Crystal	Symmetry	Functional	Result
Ag4BiP10	R3m	DFT (r2SCAN)	imaginary part of the interband dielectric function at 0.5 eV 2.9; imaginary part of the interband dielectric function at 0.75 eV 10; imaginary part of the interband dielectric function at 1 eV 9.0; imaginary part of the interband dielectric function at 1.25 eV 5.2; imaginary part of the interband dielectric function at 1.5 eV 8.3; imaginary part of the interband dielectric function at 2 eV 7.5
AgAu4Ga2	C2/m	DFT (r2SCAN)	imaginary part of the interband dielectric function at 3 eV 9.2; imaginary part of the interband dielectric function at 5 eV 4.9
Fe3Sn2Ge	P6/mmm	DFT (r2SCAN)	imaginary part of the interband dielectric function at 0.5 eV 88; imaginary part of the interband dielectric function at 0.75 eV 54; imaginary part of the interband dielectric function at 1 eV 39; imaginary part of the interband dielectric function at 1.25 eV 27; imaginary part of the interband dielectric function at 1.5 eV 18; imaginary part of the interband dielectric function at 2 eV 16
Pd3InSn2	P21/m	DFT (r2SCAN)	imaginary part of the interband dielectric function at 0.5 eV 68; imaginary part of the interband dielectric function at 0.75 eV 42; imaginary part of the interband dielectric function at 1 eV 27; imaginary part of the interband dielectric function at 1.25 eV 21; imaginary part of the interband dielectric function at 1.5 eV 18; imaginary part of the interband dielectric function at 2 eV 14
Hf3Ni2RhAl3	P-62m	DFT (r2SCAN)	imaginary part of the interband dielectric function at 3 eV 15; imaginary part of the interband dielectric function at 5 eV 8.5
Au6AlBi	P4/mmm	DFT (r2SCAN)	imaginary part of the interband dielectric function at 0.5 eV 96; imaginary part of the interband dielectric function at 0.75 eV 81; imaginary part of the interband dielectric function at 1 eV 65; imaginary part of the interband dielectric function at 1.25 eV 41; imaginary part of the interband dielectric function at 1.5 eV 33; imaginary part of the interband dielectric function at 2 eV 17
YRh4Al3	R-3m	DFT (r2SCAN)	imaginary part of the interband dielectric function at 3 eV 11; imaginary part of the interband dielectric function at 5 eV 7.7
La4AgSnO	Cmcm	DFT (r2SCAN)	imaginary part of the interband dielectric function at 3 eV 8.2; imaginary part of the interband dielectric function at 5 eV 6.0
Ti5CoNi4	P4/mmm	DFT (r2SCAN)	imaginary part of the interband dielectric function at 3 eV 22; imaginary part of the interband dielectric function at 5 eV 11
HfCoIn5	P4/mmm	DFT (r2SCAN)	imaginary part of the interband dielectric function at 0.5 eV 35; imaginary part of the interband dielectric function at 0.75 eV 24; imaginary part of the interband dielectric function at 1 eV 28; imaginary part of the interband dielectric function at 1.25 eV 29; imaginary part of the interband dielectric function at 1.5 eV 25; imaginary part of the interband dielectric function at 2 eV 22
Y2Mg3Ag4	P-3m1	DFT (r2SCAN)	imaginary part of the interband dielectric function at 3 eV 8.4; imaginary part of the interband dielectric function at 5 eV 5.3
CoNi2Pt	I-4m2	DFT (r2SCAN)	imaginary part of the interband dielectric function at 0.5 eV 88; imaginary part of the interband dielectric function at 0.75 eV 53; imaginary part of the interband dielectric function at 1 eV 36; imaginary part of the interband dielectric function at 1.25 eV 32; imaginary part of the interband dielectric function at 1.5 eV 34; imaginary part of the interband dielectric function at 2 eV 30
Ni7SiAs2P2	I4/mmm	DFT (r2SCAN)	imaginary part of the interband dielectric function at 0.5 eV 44; imaginary part of the interband dielectric function at 0.75 eV 56; imaginary part of the interband dielectric function at 1 eV 40; imaginary part of the interband dielectric function at 1.25 eV 41; imaginary part of the interband dielectric function at 1.5 eV 45; imaginary part of the interband dielectric function at 2 eV 23
La2RhIrIn4	Amm2	DFT (r2SCAN)	imaginary part of the interband dielectric function at 3 eV 16; imaginary part of the interband dielectric function at 5 eV 8.6
Cu2F3	Imm2	r2SCAN+U	imaginary part of the interband dielectric function at 0.5 eV 0.28; imaginary part of the interband dielectric function at 0.75 eV 0.00; imaginary part of the interband dielectric function at 1 eV 0.00; imaginary part of the interband dielectric function at 1.25 eV 0.01; imaginary part of the interband dielectric function at 1.5 eV 0.04; imaginary part of the interband dielectric function at 2 eV 1.1
YMg2As2	P-3m1	DFT (r2SCAN)	imaginary part of the interband dielectric function at 3 eV 11; imaginary part of the interband dielectric function at 5 eV 12